Calculated properties

Zr2Ir3Pt3 [P4mm], (114) surface by r²SCAN → surface energy 2.34 J/m²